Computed values

CdHg2C3N6 [C2/m] / r2SCAN (remark: doubtful) / hole mass (harmonic mean over directions) 0.750 m_e
Ti3MoCu2 [P4/mmm], (110) slab, 6.7 Å thick film / HSE06 / density of states within about 0.2 eV of the Fermi level 0.796 states/eV per atom